First-principles data

BaGe3 (P63/mmc) by r²SCAN => ρ_calc 5.66 g cm⁻³, energy relative to the most stable decomposition products 83 meV per atom, cohesive energy Ec 3.81 eV atom⁻¹, DOS at the Fermi level 0.34 per eV per atom
Pd5InGe (I4mm) by r²SCAN => ρ_calc 10.56 g cm⁻³, energy relative to the most stable decomposition products 39 meV per atom, cohesive energy Ec 4.31 eV atom⁻¹, DOS at the Fermi level 0.29 per eV per atom
CrB-type calcium monosilicide (Cmcm) by r²SCAN => ρ_calc 2.39 g cm⁻³, energy relative to the most stable decomposition products -62 meV per atom, cohesive energy Ec 3.98 eV atom⁻¹, DOS at the Fermi level 0.37 per eV per atom; vs experimental value: density 2.386 g/cm³ (X-ray)
K2SnF6 (P31c) by r²SCAN => ρ_calc 3.53 g cm⁻³, cohesive energy Ec 4.11 eV atom⁻¹